DFT results

* clean (-111)-oriented monoclinic HfO2 surface, F atom (bonded to Hf of the surface; accepting an H bond from O) of reacted HF (split into F (on Hf) and H (on O)), surface coverage 0.76 nm⁻²: r²SCAN ΔSCF on r²SCAN+rVV10 geometries (remark: not checked against measurements; other products may be lower) F 1s BE shift (reference: F attached to H in HF vapor) -5.13 eV, F 1s CLS in the initial-state approximation, relative to F bonded to H in isolated HF molecules -1.47 eV, screening contribution to the F 1s binding energy shift with respect to F bound to H in gaseous HF -3.66 eV
* amorphous Al2O3 with 7.2 F atoms/nm², F atom (bonded to Si, and to Al of the surface; F-Si 1.81 Å, F-surface Al 1.76 Å; one of 2 alike) of intact adsorbed SiF4, surface coverage 0.90 nm⁻²: r²SCAN ΔSCF on r²SCAN+rVV10 geometries (remark: not checked against measurements; one small patch, and a learned potential made the glass; the surface is metastable, as it has a lower form; at best metastable, as a reacted form is lower; a bond of the surface opens) F 1s BE shift (reference: F attached to Si in SiF4 vapor) -0.45 eV, F 1s CLS in the initial-state approximation, relative to F bonded to Si in isolated SiF4 molecules 1.00 eV, screening contribution to the F 1s binding energy shift with respect to F bound to Si in gaseous SiF4 -1.45 eV
* alpha-quartz SiO2 in P3221, F on O's site next to Ge on Si's site, charge -1, atom: F with 1 Si at 1.69 Å, part of the defect: PBEsol ΔSCF on r²SCAN geometries (remark: such values missed their lab check, which had only other elements) F 1s core-level binding energy shift relative to substitutional F on the O site in charge state +1 -6.41 eV
* clean Si(100)-p(2×2) with buckled dimers, F atom (bonded to Si of the surface; one of 3 alike) of reacted SF6 (split into F3S (on Si) and 3 × F (on Si)), surface coverage 0.85 nm⁻²: HSE06 ΔSCF on r²SCAN+rVV10 geometries (remark: not checked against measurements; other products may be lower) F 1s BE shift (reference: F attached to S in SF6 vapor) -4.52 eV